amorphous Al2O3 on amorphous SiO2, Al atom (bonded to 4 O at 1.72 to 1.88 Å; 3.9 Å from the defect's centre; 4.7 Å into the amorphous Al2O3 from the interface) at interstitial H (charge +1; 5.1 Å into the amorphous Al2O3 from the interface) in a stack; r2SCAN ΔSCF on HSE06 geometries (remark: atoms' shifts narrowly missed their lab check; one small model of the interface; includes a wider rearrangement of the stack; the frozen core made Al's shifts 12% off in test molecules); ΔBE (Al 2p, same atom, with defect minus without) 0.33 eV
the gas-phase silylation MoF5 + Si2H6 → Mo(SiH3)F4 + SiH3F; PW6B95-D3(BJ)//ωB97X-D3(BJ) (remark: not checked against measurements; part of the path wasn't followed, so the barrier may be higher); transition-state enthalpy at 298 K (relative to the separated reactants, doublet path) 11.5 kJ/mol
gas-phase oxidative addition RhCp + CH4 → RhH(CH3)Cp; transition-state theory with Eckart tunneling on PW6B95-D3(BJ)//ωB97X-D3(BJ) (remark: the same calculation in ωB97M-V missed its lab check on rates; needs a change of spin, so may be far slower; may be far slower at low pressure); log10 k (k in cm³ molecule⁻¹ s⁻¹, 100 °C, singlet path, high-pressure limit) -15.1; log10 k (k in cm³ molecule⁻¹ s⁻¹, 200 °C, singlet path, high-pressure limit) -14.6; log10 k (k in cm³ molecule⁻¹ s⁻¹, 300 °C, singlet path, high-pressure limit) -14.2; log10 k (k in cm³ molecule⁻¹ s⁻¹, 400 °C, singlet path, high-pressure limit) -13.9
amorphous In-Ga oxide (In:Ga = 2:1), O atom (bonded to 1 In and 2 Ga at 1.89 to 2.15 Å), defect-free, quenched sample 2; HSE06 on r2SCAN geometries (remark: such values missed their lab check; a learned potential made the glass); electric quadrupole coupling constant C_Q of the O-17 nucleus 4.56 MHz
CHCHCHC adsorbed on Ru(0001) precovered with 11.8 O per nm², 1.02 nm² cell; RPBE//rev-vdW-DF2 (remark: the same calculation in rev-vdW-DF2 missed its lab check on clean surfaces); ΔE_form (ref. CH4(g) and H2(g)) 7.20 eV; coverage-induced change in adsorption energy from the clean surface (positive if weaker) 2.63 eV
gaseous Ir(thd)(CO)2, name: dicarbonyl(2,2,6,6-tetramethyl-3,5-heptanedionato)iridium; ωB97X-D3(BJ); vibrational zero-point energy 8.247 eV
dissociative electron attachment to gas-phase CrO2F yielding CrOF⁻ + O; PBE0-D3(BJ)//ωB97X-D3(BJ) (remark: not checked against measurements; the double hybrid and the other functionals disagree); thermochemical reaction threshold ΔE(0 K) 2.67 eV
intermediate in the gas-phase formation of NbBr4I and AlBrI2 from NbBr5 and AlI3 via ligand exchange, singlet state, old and new bonds both present; ωB97M-V//ωB97X-D3(BJ) (remark: not checked against measurements); ΔH(298 K) relative to separated reactants -86.1 kJ/mol
gas-phase dissociation ZnEt(NCO)⁺ → Zn(NCO)⁺ + C2H5; ωB97M-V//ωB97X-D3(BJ) (remark: not checked against measurements); D(0 K) 2.31 eV
gas-phase ion-pair formation e⁻ + NEt → H2CN⁺ (rearranged) + CH3⁻ + e⁻, parent molecule: ethylnitrene; ωB97M-V//ωB97X-D3(BJ) (remark: not checked against measurements); thermochemical reaction threshold ΔE(0 K) 8.31 eV
CH3CH2CH(a) → CH3CH2C(a) + H(a) on the Si-terminated (111) face of TiSi2, Strukturbericht C54; optB88-vdW//rev-vdW-DF2 (remark: not checked against measurements); reaction energy at infinite separation of the adsorbed species 0.11 eV
vapor-phase abstraction reaction of In(CH3)3 with chlorine atoms producing In(CH2)(CH3)2 and HCl; CCSD(T)//ωB97X-D3(BJ) (remark: the same calculation in ωB97M-V missed its lab check on activation energies; the saddle lies below the separated products; its basis overbinds saddles with such heavy atoms, so the barrier is probably too low); enthalpic barrier at 298 K from infinitely separated reactants along the doublet reaction path -30.9 kJ/mol
gaseous AsH2Ph, name: phenylarsine; ωB97M-V without VV10//ωB97X-D3(BJ); dipole moment 0.91 D
breaking of the Hf-O bond in a cluster model of HfO2, Hf(OH)3-OHf(OH)3, on reaction with F⁻ in the aqueous phase, no further explicit waters, etchant at 1 mol/L, a path on which the metal first binds the new group; LC-ωPBE-D3(BJ)/SMD//B3LYP-D4 (remark: this method missed its lab check; the metal has fewer neighbors than in many solids, so may react far more easily than its film; the metal may hold too few waters; with so few waters the separated reactants lie too high, so the etchant seems too reactive; ωB97M-V's barriers on metals are below measured ones; forms with a further bridge, which can be much lower, were left out); activation free energy at 25 °C (largest rise from the reactants or any earlier minimum) 109.7 kJ/mol; log10 of the reaction rate per bond in 1/s from the Eyring equation at 25 °C with 1 M etchant -6.4
oxidation of the Si–Ge linkage in the SiGe model compound Si(GeH3)3–GeH3 with AcOOH in H2O, extra explicit H2O: 3, etchant: 1 mol/L, mechanism: one-step oxidation; r2SCAN-D4/SMD//B3LYP-D4 (remark: this method missed its lab check); Gibbs energy change ΔG for forming the prereaction complex from the separated reactants at 25 °C 22.6 kJ/mol; Gibbs energy of the transition state relative to the separated reactants (Si-O forms, Ge-O forms, Si-Ge breaks, O-O breaks and H transfer, 25 °C) 89.2 kJ/mol; G(product complex) − G(separated reactants) at 25 °C -365.2 kJ/mol
gas-phase dissociative electron attachment e⁻ + BH2(OSiMe3) → BH(OSiMe3) + H⁻; CCSD(T)//ωB97X-D3(BJ) (remark: not checked against measurements); thermochemical reaction threshold ΔE(0 K) 3.63 eV